an N dangling bond (backed by three Ga) near the interface of Si3N4 on the polar faces of Al0.25Ga0.75N, 0.9 Å into the Al0.25Ga0.75N from interface 2, the N face, (000-1), of Al0.25Ga0.75N against Si3N4, total charge 0, reaction: N-H + H′2 → N-H′ + HH′; r²SCAN+rVV10 (remark: one path at one site in one model; an end point may not be fully relaxed; more than one step, with one saddle converged; not checked against measurements); ΔE_TS relative to a lone neutral passivated DB and H2 gas: 1.58 eV
O dangling bond (backed by one Si) near the interface of SiO2 on Si(001), 3.8 Å into the amorphous SiO2 from interface 1, total charge 0, reaction: O-H + H′2 → O-H′ + HH′; RPBE (remark: one path at one site in one model; the same calculation in HSE06 missed its lab check); ΔE_TS relative to a lone neutral passivated DB and H2 gas: 2.91 eV; energy of the reaction end point, taking the isolated charge-neutral passivated site plus H2(g) as zero: 0.12 eV
•N=Si2 center near the interface of Si4O5N2 on Si(001), 4.6 Å into the amorphous Si4O5N2 from interface 2, total charge 0, reaction: N-H + H′2 → N-H′ + HH′; RPBE (remark: one path at one site in one model; not checked against measurements); ΔE_TS relative to a lone neutral passivated DB and H2 gas: 3.31 eV; energy of the reaction end point, taking the isolated charge-neutral passivated site plus H2(g) as zero: 0.37 eV
an N dangling bond (backed by three Ga) near the interface of SiO2 on the polar faces of GaN, 1.0 Å into the GaN from interface 2, the N face, (000-1), of GaN against SiO2, total charge 0, reaction: among the atoms of N-H + H′2, a step that breaks H-H and forms N-H and Si-H; HISS (remark: one path at one site in one model; a more direct path may be much lower; not checked against measurements); ΔE_TS relative to a lone neutral passivated DB and H2 gas: 2.36 eV